Calculated properties

crystal; symmetry; system; method; result
MgPdBr6 (magnesium palladium bromide); P-31c, trigonal; start: r²SCAN; GW (G0W0 from r2SCAN); calculated band gap 2.6 eV
Zn8P2SeS3Br2; P1, triclinic; -; derived from HSE06, and from the study of doping limits (r2SCAN, against HSE06's band edges); energy span from the hole-doping limit to the electron-doping limit 0.60 eV
V13S16 (vanadium sulfide); P-1, triclinic; -; DFT-r2SCAN; net magnetization 0.0 μ_B/atom
Be4AlC2N; P3m1, trigonal; -; DFT-HSE06; calculated band gap 1.9 eV
La-Ni-Zn compound LaNi2Zn3; Amm2, orthorhombic; (1 2 0) surface plane, NM calculation; DFT-r2SCAN; E_vac − EF 3.5 eV
CaNi3O7 (calcium nickel oxide); R-3, rhombohedral; -; r2SCAN+U+rVV10; "modulus of elasticity in shear 52 GPa; elastic modulus (E) 135 GPa"
YZrN2 (yttrium zirconium nitride); R-3m, rhombohedral; -; DFT-PBEsol; net magnetization 0.0 μ_B/atom
Fe4Ni5Al10; R-3m; (0001) surface; DFT-r2SCAN; E_vac − EF 4.2 eV